First-principles data

formula  symmetry  functional  stiffness coefficient c11 [GPa]  stiffness coefficient c12 [GPa]  stiffness coefficient c13 [GPa]  stiffness coefficient c33 [GPa]  stiffness coefficient c44 [GPa]  stiffness coefficient c14 [GPa]
Ca4PdO6  R-3c, no. 167  r2SCAN meta-GGA  179  84.6  76.5  255  72.7  13.6